DFT results

crystal  space group  case  theory  result
ZnTe5  Pmna  using the CdTe5 cell parameters  PBEsol  average distance from each atom to its closest neighbor 2.998 angstrom; average Zn-site bond length (6 nearest neighbors) 3.035 angstrom
Na2S  P42/mnm  -  r2SCAN+D3(BJ)  average distance from each atom to its closest neighbor 2.663 angstrom; a-axis length 6.006 angstrom; cell length c 4.396 angstrom; first-shell ⟨d⟩ at the Na site 2.663 angstrom